DFT results

At the rev-vdW-DF2 level, Si₂Cl₆ on Si-terminated NiSi₂(111) with a preadsorbed PF₃ density of 1.7 × 10¹⁴ cm⁻² (1.15 nm² surface supercell) shows a length of the Cl–Si bond in the adsorbed state of 2.05 Å and a Si-Si bond length of the adsorbed species of 2.34 Å. At the DFT-HSE06 level, an O_N-Zr_Al pair in wurtzite aluminum nitride (charge +1, spin 1/2, about Cs symmetry, nucleus: Zr with 4 N at 2.04 to 2.69 Å and 1 O at 2.20 Å, part of the defect and with the most spin) (remark: not checked against measurements) shows a ⁹¹Zr quadrupole coupling constant CQ of 17.4 MHz and an EFG asymmetry parameter η of 0.77.